Simulation summary

Q: What does ωB97M-V//ωB97X-D3(BJ) give for the gas-phase dissociation CH2NMe2⁺ → NMe2⁺ + CH2 (parent molecule: dimethylaminomethyl radical) (remark: not checked against measurements; a ground state's spin is unsure; the ion is taken intact, though it has a lower isomer)?
A: The dissociation energy at 0 K is 7.44 eV.

Q: What does ωB97M-V//ωB97X-D3(BJ) give for the gas-phase dissociation CoO(OH)2⁻ → Co(OH)2⁻ + O (remark: not checked against measurements; unsure, as CCSD(T) disagrees)?
A: The dissociation energy at 0 K is 3.97 eV.

Q: What does ωB97M-V//ωB97X-D3(BJ) give for removal of one neutral CO fragment from the free MoCl₂(CO)₂⁻ ion to leave MoCl₂(CO)⁻ (remark: not checked against measurements)?
A: The dissociation energy at 0 K is 1.90 eV.

Q: What does ωB97M-V//ωB97X-D3(BJ) give for the gas-phase dissociation SnMe3(NHtBu)⁺ → SnMe2(NHtBu) + CH3⁺ (remark: not checked against measurements)?
A: The dissociation energy at 0 K is 5.28 eV.

Q: What does ωB97M-V//ωB97X-D3(BJ) give for loss of Br⁺ from gas-phase AsBr₃⁺ leaving neutral AsBr₂ (remark: not checked against measurements)?
A: The dissociation energy at 0 K is 4.39 eV.

Q: What does ωB97M-V//ωB97X-D3(BJ) give for the gas-phase dissociation CuHCl⁻ → CuCl⁻ + H (remark: not checked against measurements; the double hybrid and the other functionals disagree)?
A: The dissociation energy at 0 K is 3.61 eV.

Task: estimate the ωB97M-V//ωB97X-D3(BJ) result for the gas-phase dissociation Ni(NMe2)⁺ → Ni + NMe2⁺ (remark: not checked against measurements; the double hybrid and the other functionals disagree; a ground state's spin is unsure; the ion is taken intact, though it has a lower isomer).
Answer: dissociation energy at 0 K 4.36 eV

Task: estimate the ωB97M-V//ωB97X-D3(BJ) result for the gas-phase reaction SeO₂(OH)₂⁻ → SeO(OH)₂ + O⁻ (remark: not checked against measurements).
Answer: dissociation energy at 0 K 2.69 eV